DFT results

compound; space group; system; theory; atomic volume [Å³ per atom]
tetragonal ordered Mg0.5Zn0.5O; I4_1/amd; uniaxially strained by -0.8% along [001]; r2SCAN meta-GGA; 9.5